Simulation summary

Ba3Hf2O7 in No. 139; G0W0 with spin-orbit coupling; calculated band gap 5.67 eV
Cs2Li3Br5 in C2/m; r2SCAN+rVV10; formation energy -1.86 eV per atom
L12 Fe3Ga in No. 221; r2SCAN; shear modulus 60 GPa; Young's modulus 161 GPa
layered antiperovskite Li7O2Br3 in No. 139; r2SCAN; bulk modulus 39 GPa
Ti2CrRh in No. 123; r2SCAN; shear modulus 89 GPa; Young's modulus 228 GPa
SrAl2Sb2O7 in R-3; r2SCAN; volume 16.1 Å³ per atom
Na2HgTe2 in Ibam; r2SCAN+rVV10; shear modulus 8 GPa; Young's modulus 20 GPa
Fe2TcAl in No. 225; r2SCAN with spin-orbit coupling in second variation; orbital moment of the most magnetic atom in r2SCAN 0.056 μB